- TiSiGe (110) surface (space group F222), 8.4 Å film: PBEsol average DOS within approximately ±0.2 eV of the Fermi level 0.566 states/eV per atom
- W$_{6}$C$_{5}$ (110) surface (space group C2/m), 13.1 Å film: PBEsol average DOS within approximately ±0.2 eV of the Fermi level 0.390 states/eV per atom
- PdZn (11-20) surface (space group R-3m), 5.7 Å film: LDA average DOS within approximately ±0.2 eV of the Fermi level 0.459 states/eV per atom
- NiW, (110) surface slab, about 9 Å thick, with Mn for the outermost W: PBE average DOS within approximately ±0.2 eV of the Fermi level 0.971 states/eV per atom, spin polarisation of the electronic states near the Fermi level 0.27 %, maximum site-projected spin moment 3.537 μB
- HgTe (space group I-4m2), (100) surface, 11.8 Å film: PBE average DOS within approximately ±0.2 eV of the Fermi level 0.324 states/eV per atom
- Ni$_{2}$In$_{3}$ (0001) surface (space group P-3m1), 10.6 Å film: PBE average DOS within approximately ±0.2 eV of the Fermi level 0.455 states/eV per atom
- WCr$_{2}$P$_{3}$ (space group P-6m2): PBEsol average DOS within approximately ±0.2 eV of the Fermi level 0.554 states/eV per atom
- 4H-Ag (space group P63/mmc), (0001) surface, 11.7 Å film: PW91 average DOS within approximately ±0.2 eV of the Fermi level 0.290 states/eV per atom
- W2MoSi6 (space group Fmmm): WC (remark: doubtful) average DOS within approximately ±0.2 eV of the Fermi level 0.080 states/eV per atom
- orthorhombic TiNiSi (space group Pnma), (100) surface, 12.3 Å film: PBEsol average DOS within approximately ±0.2 eV of the Fermi level 0.606 states/eV per atom
- Pd2TeS3 (space group P21), (001) surface, 6.2 Å film: PBE (remark: doubtful: the cells may differ in a second way, such as a distortion that only some of them made, so their differences needn't come from the stated change) average DOS within approximately ±0.2 eV of the Fermi level 0.213 states/eV per atom
- TiNi$_{3}$Al$_{2}$ (11-20) surface (space group P-3m1), 8.2 Å film: PBEsol average DOS within approximately ±0.2 eV of the Fermi level 0.585 states/eV per atom
- HfTiN2 (space group Pmmn), (010) surface, 8.8 Å film: rev-vdW-DF2 average DOS within approximately ±0.2 eV of the Fermi level 0.442 states/eV per atom
- Sr$_{2}$AuC, (001) surface slab, about 10 Å thick, with As for the outermost Au: r2SCAN+D3(BJ) average DOS within approximately ±0.2 eV of the Fermi level 0.919 states/eV per atom
- face-centered cubic Sn (311) surface, 8.6 Å film: PBEsol (remark: doubtful: the cells may differ in a second way, such as a distortion that only some of them made, so their differences needn't come from the stated change) average DOS within approximately ±0.2 eV of the Fermi level 0.568 states/eV per atom
- TiSi (010) surface (space group Cmmm), 12.3 Å film: PBE average DOS within approximately ±0.2 eV of the Fermi level 0.695 states/eV per atom
- δ-Ni$_{2}$Al$_{3}$ (0001) surface, 4.9 Å film: LDA average DOS within approximately ±0.2 eV of the Fermi level 0.305 states/eV per atom
- C14 Be$_{2}$Cr (10-10) surface, 10.9 Å film: PBE (remark: doubtful) average DOS within approximately ±0.2 eV of the Fermi level 0.468 states/eV per atom
- InZrCN, (110) surface slab, about 9 Å thick (on the ordered crystal's own axes), with Al for the outermost In: PBE average DOS within approximately ±0.2 eV of the Fermi level 0.229 states/eV per atom
- TiNbSi4 (space group F222), (110) surface, 4.1 Å film: PBE average DOS within approximately ±0.2 eV of the Fermi level 0.617 states/eV per atom
- TiTaC2 (space group R-3m): PBEsol average DOS within approximately ±0.2 eV of the Fermi level 0.295 states/eV per atom, ⟨v$_{F}$⟩ 6.807 10⁵ m/s
- C40 VSi$_{2}$ (0001) surface (space group P6$_{4}$22), 10.6 Å film: r2SCAN average DOS within approximately ±0.2 eV of the Fermi level 0.400 states/eV per atom, spin polarisation of the electronic states near the Fermi level -7.70 %, maximum site-projected spin moment 1.406 μB
- AlCu, (100) surface slab, about 9 Å thick, with Pt for the outermost Al: PBE (remark: doubtful) average DOS within approximately ±0.2 eV of the Fermi level 0.311 states/eV per atom
- aurostibite (AuSb$_{2}$), (001) face, 13.3 Å film: PBE+D4 average DOS within approximately ±0.2 eV of the Fermi level 0.382 states/eV per atom
- MoCrAl (space group I4mm), (110) surface, 6.6 Å film: PW91 (remark: doubtful) average DOS within approximately ±0.2 eV of the Fermi level 0.813 states/eV per atom
- Ti4CN3 (space group C2/m), (010) surface, 7.5 Å film: rev-vdW-DF2 (remark: doubtful) average DOS within approximately ±0.2 eV of the Fermi level 0.412 states/eV per atom
- AgIn$_{2}$, (101) surface slab, about 9 Å thick, with Au for the outermost In: PBE (remark: doubtful) average DOS within approximately ±0.2 eV of the Fermi level 0.408 states/eV per atom
- 1T-PtSe$_{2}$ (space group P-3m1): PBE average DOS within approximately ±0.2 eV of the Fermi level 0.240 states/eV per atom, ⟨v$_{F}$⟩ 4.750 10⁵ m/s
- delta-HfN (001) surface, 11.3 Å film: r2SCAN average DOS within approximately ±0.2 eV of the Fermi level 0.301 states/eV per atom
- PtSeTe (space group P3m1), (11-20) surface, 5.9 Å film: rev-vdW-DF2 average DOS within approximately ±0.2 eV of the Fermi level 0.346 states/eV per atom
- TaVO$_{4}$ (010) surface (space group Cmmm), 10.1 Å film: PBE average DOS within approximately ±0.2 eV of the Fermi level 0.553 states/eV per atom, spin polarisation of the electronic states near the Fermi level 92.84 %, maximum site-projected spin moment 1.766 μB
- 2H-TaS$_{2}$, free-standing 2D crystal, 1 layer: MS2 average DOS within approximately ±0.2 eV of the Fermi level 0.741 states/eV per atom